DFT results

r2SCAN meta-GGA gives ZrW2AlC2 [P63/mmc] a mass density of 10.79 g/cc, a nearest-neighbor distance averaged over all atoms of 2.269 Å, a lattice parameter along the a axis of 3.083 Å, a lattice constant c of 19.07 Å and a mean distance between the zirconium site and the 6 closest atoms of 2.297 Å.

r2SCAN meta-GGA gives MnNb4 [C2/m] a mass density of 8.582 g/cc, a nearest-neighbor distance averaged over all atoms of 2.663 Å, a lattice parameter along the a axis of 12.97 Å, a b lattice parameter of 4.415 Å, a lattice constant c of 2.915 Å and a lattice angle β of the conventional cell of 98.65 degrees.

DFT (PBEsol) gives Pt5Au [P-62m] a mass density of 21.03 g/cc, a nearest-neighbor distance averaged over all atoms of 2.742 Å, a lattice parameter along the a axis of 4.776 Å, a lattice constant c of 4.687 Å and a mean distance between the gold site and the 12 closest atoms of 2.805 Å.

r2SCAN meta-GGA predicts that TiZr2HfN4 [Fmmm, orthorhombic] has a mass density of 8.489 g/cc, a nearest-neighbor distance averaged over all atoms of 2.219 Å, a lattice parameter along the a axis of 6.361 Å, a b lattice parameter of 8.999 Å and a lattice constant c of 12.71 Å.

r2SCAN meta-GGA predicts that ZnAu5Na [I-4m2, tetragonal] has a mass density of 13.85 g/cc, a nearest-neighbor distance averaged over all atoms of 2.777 Å, a lattice parameter along the a axis of 6.959 Å, a lattice constant c of 5.316 Å and a mean distance between the sodium site and the 12 closest atoms of 3.190 Å.

r2SCAN meta-GGA gives InCdAg6 [P4/mmm, tetragonal] a mass density of 10.00 g/cc, a nearest-neighbor distance averaged over all atoms of 2.941 Å, a lattice parameter along the a axis of 4.164 Å, a lattice constant c of 8.369 Å and a mean distance between the indium site and the 12 closest atoms of 2.958 Å.

DFT (PBEsol) gives Fe4Co3Pt2 [Imm2] a mass density of 12.11 g/cc, a nearest-neighbor distance averaged over all atoms of 2.503 Å, a lattice parameter along the a axis of 3.618 Å, a b lattice parameter of 7.750 Å, a lattice constant c of 7.734 Å and a mean distance between the cobalt site and the 12 closest atoms of 2.554 Å.

r2SCAN meta-GGA gives WScMg2O6 [C2/m, monoclinic] a mass density of 5.598 g/cc, a nearest-neighbor distance averaged over all atoms of 1.985 Å, a lattice parameter along the a axis of 9.246 Å, a b lattice parameter of 5.595 Å, a lattice constant c of 5.149 Å and a lattice angle β of the conventional cell of 123.7 degrees.